Task: estimate the ωB97M-V//ωB97X-D3(BJ) result for the gas-phase dissociative electron attachment e⁻ + SiMe2(NCO) → SiMe(NCO)⁻ + CH3 (remark: not checked against measurements).
Answer: thermochemical threshold at 0 K 1.55 eV

Task: estimate the harmonic transition-state theory on r2SCAN+rVV10//rev-vdW-DF2 result for Ti(N(CH3)2)* → Ti* + N(CH3)2* on the Al-terminated Al3Ti(110) surface (remark: the same calculation in rev-vdW-DF2 missed its lab check on barriers; the program warned about an electronic state).
Answer: log10 of the forward rate coefficient in s⁻¹ at 200 °C 2.8, log10 of the forward rate coefficient in s⁻¹ at 300 °C 4.5, log10 of the forward rate coefficient in s⁻¹ at 400 °C 5.8 and log10 of the reverse rate constant in s⁻¹ at 300 °C, per site at unit coverages 9.1

Q: What does PBEsol ΔSCF on r2SCAN+rVV10 geometries give for a surface O atom (bonded to Si, and to B of the adsorbate; 0.4 Å below the adsorbate-free surface's top heavy atom) beside the adsorbed product of the step O-H* + BCl3 → O-BCl2* + HCl on amorphous SiO2 surface at a coverage of 4.1 OH per nm² (at a coverage of 0.69/nm²) (remark: its lab check passed, but had no case like this; one small patch, and a learned potential made the glass; the surface is metastable, as it has a lower form; the product may have lower forms)?
A: The O 1s BE (vs. E_vac of the adsorbate-free surface, one-point calibration to experiment) is 538.87 eV and the O 1s binding energy shift relative to the substrate peak is 0.71 eV.

Task: estimate the GGA-PBEsol result for rutile TiO2 ((100) film at +3% biaxial strain, space group Pnn2, the ideal rutile cell's axes) (remark: the same calculation in r2SCAN+rVV10 missed its lab check; the cell is polar, so this may be a frozen ferroelectric's response; r2SCAN+rVV10 missed a lab check of how strain shifts anatase's soft mode; undoped rutile TiO2 comes out much too soft).
Answer: soft-mode frequency along the a axis 163 cm⁻¹, soft TO mode frequency for E ∥ b 137 cm⁻¹, c-axis soft-mode frequency 206 cm⁻¹, a-axis soft-mode contribution normalized to the a-axis ionic dielectric constant 0.96, soft-mode fraction of the ionic dielectric constant along b 0.97 and c-axis soft-mode contribution normalized to the c-axis ionic dielectric constant 0.97

Q: What does rev-vdW-DF2 give for the elementary step CH3OH* + * → CH2OH* + H* on RuAl(100) with Al termination (remark: not checked against measurements)?
A: The reaction energy with each species adsorbed separately is -0.07 eV.

Q: What does transition-state theory on r2SCAN+rVV10 give for the reaction O-H* + Hf(MeCp)2Me2 → O-Hf(MeCp)2Me* + CH4 (Hf(MeCp)2Me2 = dimethylbis(methylcyclopentadienyl)hafnium) on a-Al2O3 with a surface OH coverage of 7.2 per nm² (A = 2.22 nm², P = 10 Pa) (remark: not checked against measurements; one patch of a glass that a learned potential made; the slab has a lower form)?
A: The −kB d ln k_des/d(1/T) of the gaseous product at 250 °C is 0.14 eV, the log10 of the pre-exponential of the product desorption step in s⁻¹ at 250 °C is 13.6 and the log10 of the desorption rate constant of the gaseous product in s⁻¹ at 250 °C is 12.2.

Task: estimate the LDA on rescaled PBEsol geometries result for the (312) surface of Mo [Im-3m] (unreconstructed, vicinal to (211)) (remark: not checked against measurements).
Answer: surface energy 3.48 J/m2
In experiments on Mo (bcc, Im-3m), the mean surface energy is 2.2 J/m².

Q: What does optB88-vdW//rev-vdW-DF2 give for the dissociation of adsorbed SiClOH into adsorbed OH and SiCl on the Si-terminated Mo3Si(110) surface (remark: not checked against measurements)?
A: The reaction energy with each species adsorbed separately is 0.24 eV.

Q: What does r2SCAN+rVV10 give for substoichiometric polar Pca2_1 HfO2 with uncompensated oxygen vacancies occupying 3.12% of the O sublattice (cell and ions relaxed to zero stress, Hf32O62 cell, single-domain state, 1 along the long axis, 3 along P measured from the fluorite phase) (remark: not checked against measurements)?
A: The piezoelectric strain coefficient d33 is -3.2 pm/V, the piezoelectric strain coefficient d31 is -1.9 pm/V, the piezoelectric strain coefficient d32 is -1.8 pm/V, the piezoelectric strain coefficient d15 is -1.9 pm/V, the piezoelectric strain coefficient d24 is 6.6 pm/V and the piezoelectric strain coefficient d33,f of a laterally clamped film, along c is -4.40 pm/V.

Q: What does PBE0-D3(BJ)//ωB97X-D3(BJ) give for the electron-induced dipolar dissociation of gaseous CrS3 into S⁻ and rearranged CrS2⁺ (remark: not checked against measurements)?
A: The thermochemical threshold at 0 K is 7.49 eV.

Q: What does B2GP-PLYP-D3(BJ)//ωB97X-D3(BJ) give for the gas-phase dissociative electron attachment e⁻ + HfCl3(dmp) → HfCl2(dmp) + Cl⁻ (dmp: 3-dimethylaminopropyl) (remark: not checked against measurements)?
A: The thermochemical threshold at 0 K is 1.91 eV.

Task: estimate the r2SCAN+rVV10 result for an F atom (bonded to C; one of 2 alike) of intact adsorbed CF2 on clean Si(100)-p(2×2) surface with asymmetric dimers (at a coverage of 0.85/nm²).
Answer: F–C bond length 1.36 Å and vertical distance above the highest heavy atom of the adsorbate-free surface 1.9 Å